Computed values

Ba3Mn2O8 (R-3m)
functional: PBEsol+U
total magnetic moment per atom: 0.31 Bohr magnetons per atom

ordered Mg0.125Hg0.25Zn0.625Se (P3m1)
functional: DFT (r2SCAN)
calculated band gap Eg: 0.60 eV

MgTiSe3 (R-3), constrained to the MgSiSe3 lattice
functional: hybrid DFT (HSE06)
calculated Eg (direct): 1.487 eV

Pd3Au (I4/mmm)
functional: DFT (r2SCAN)
ρ_calc: 13.78 g/cm³
average nearest-neighbor distance ⟨dNN⟩: 2.801 angstrom
length of lattice vector a: 3.963 angstrom
lattice parameter c: 7.920 angstrom
smallest separation between any gold atom and another atom: 2.801 angstrom

ordered CaAuAs0.75P0.25 (Fmm2)
functional: PET-OMAD-S (machine-learned potential)
E_form: -0.85 eV/atom

Li2MgZnN2 (R3m), +1.5% shear strain between [11-20] and [1-100]
functional: DFT (PBEsol)
remark: without LO-TO splitting
highest optical phonon frequency at Γ: 551 cm⁻¹

SrPbSO6 (P312)
functional: DFT (r2SCAN)
lowest optical phonon frequency at Γ (imaginary shown as negative): 64.61 cm⁻¹
mean electronic dielectric constant ε∞: 3.893
mean long-wavelength refractive index: 1.973
Δn (ne − no): -0.364

AgCu (P4/mmm)
functional: AM05
lowest optical phonon frequency at Γ (imaginary shown as negative): 151.5 cm⁻¹

KLu2NbO6 (C2/m)
functional: hybrid DFT (HSE06)
volume: 13.5 Å³/atom

MoP (Pnma)
functional: PET-OMAD-S (machine-learned potential)
E_form: -0.67 eV/atom

CsRbSeF6 (P3m1)
functional: r2SCAN+rVV10
remark: doubtful: it includes the strain energy of another functional's geometry
E_form: -2.47 eV/atom

ZnYScAl (F-43m)
functional: SevenNet-0 (machine-learned potential)
bulk modulus B: 68 GPa

LaCuGa (C2/m)
functional: DFT (PBEsol)
E_form: -0.44 eV/atom

CsClF6 (R-3), ε_biax = +1.6% in the (0001) plane
functional: r2SCAN+D3(BJ)-ATM
volume: 17.4 Å³/atom

ReMn2Ga (Fm-3m)
functional: DFT (LDA)
volume: 11.9 Å³/atom

ordered Si0.5Sn0.5 (P-6m2), ε_biax = -1% in the (0001) plane
functional: PET-OMAD-S (machine-learned potential)
isotropic average of the lattice thermal conductivity tensor at 300 K: 29.05 W/(m·K)
lattice thermal conductivity perpendicular to the c axis at 300 K: 31.99 W/(m·K)
lattice thermal conductivity parallel to c (300 K): 23.18 W/(m·K)
direction-averaged lattice contribution to the thermal conductivity at 300 K with every element isotopically pure: 32.50 W/(m·K)

InZn (C2/m)
functional: DFT (PBEsol)
ρ_calc: 7.459 g/cm³
average nearest-neighbor distance ⟨dNN⟩: 2.835 angstrom
length of lattice vector a: 5.760 angstrom
b: 3.336 angstrom
lattice parameter c: 4.584 angstrom
β (conventional cell): 114.4 °

Sn2GeSSe5 (P3m1)
functional: rVV10
lowest optical phonon frequency at Γ (imaginary shown as negative): 19.08 cm⁻¹

YCuNiGe2 (I-4m2)
functional: WC
remark: doubtful: it includes the strain energy of another functional's geometry
E_form: -0.61 eV/atom

ordered Cs0.75K0.25LiO (P1)
functional: SevenNet-l3i5 (machine-learned potential)
remark: without LO-TO splitting
highest optical phonon frequency at Γ: 880 cm⁻¹

zinc-blende BeS (F-43m), -0.5% biaxial strain in the (111) plane
functional: DFT (r2SCAN)
remark: without LO-TO splitting
highest optical phonon frequency at Γ: 565 cm⁻¹

Ru2Al7 (P-31m)
functional: DFT (r2SCAN)
calculated band gap Eg: 0.00 eV

KBrCl2 (R-3m), +4.5% [1-100]/[0001] shear strain
functional: DFT (r2SCAN)
remark: without LO-TO splitting
highest optical phonon frequency at Γ: 271 cm⁻¹

Ca2Pd3Zn (R-3m)
functional: MACE-MPA-0 (machine-learned potential)
Voigt–Reuss–Hill shear modulus: 32.35 GPa
isotropic Young's modulus in the Voigt–Reuss–Hill (VRH) scheme: 84.71 GPa
single-crystal elastic constant C11: 127.7 GPa
single-crystal elastic constant C12: 44.78 GPa
single-crystal elastic constant C13: 46.67 GPa
single-crystal elastic constant C33: 135.0 GPa